Simulation summary

Task: estimate the PBEsol result for intermetallic La3Zn2 (001) [I4/mmm] (9.5 Å film).
Answer: work function 2.85 eV

Q: What does PBEsol give for neutral zinc on the copper site (ZnCu) in intermetallic Mg2Cu3Zn [P63/mmc] (36-atom cell)?
A: The density of electronic states g(E) within roughly 0.4 eV on either side of the Fermi level is 0.334 states/eV per atom.

Q: What does r2SCAN give for ordered Mg0.5Zn0.5Se [P3m1]?
A: The calculated width of the largest electronic gap close to EF is 2.245 eV and the calculated HOMO-LUMO gap is 2.245 eV.

Q: What does HSE06 give for the (110) surface plane of gadolinium niobium oxide (GdNbO4) [C2/c] (4.8 Å film)?
A: The E_vac − E_VBM is 7.02 eV.

Task: estimate the LDA result for a selenium substitutional on sulfur (SeS) (4-fold site) in scandium sulfide (Sc3S4) [P-1] (1 in 16).
Answer: density of electronic states g(E) within roughly 0.4 eV on either side of the Fermi level 0.308 states/eV per atom

Q: What does r2SCAN give for a nickel substitutional on germanium (NiGe) in stannite Cu2GeTe4Zn (1 in 4)?
A: The unit-cell parameter a is 6.020 Å, the c-axis length is 11.78 Å, the average distance from the dopant site to its 4 nearest neighbors is 2.468 Å and the atomic volume change ΔΩ/Ω0 is -1.995 %.

Task: estimate the OFR2 result for intermetallic Zr4PtGa [P4/mcc] (remark: doubtful: it includes the strain energy of another functional's geometry).
Answer: enthalpy of formation -0.63 eV/atom

Task: estimate the PBEsol result for a copper substitutional on iron (CuFe) in intermetallic WFePd6 [P4/mmm] (1 in 4).
Answer: density of electronic states g(E) within roughly 0.4 eV on either side of the Fermi level 0.799 states/eV per atom, spin polarization P close to the Fermi level -39.20 %, total spin magnetic moment of the cell 13.03 μ_B and largest local magnetic moment (spin contribution) 3.379 μ_B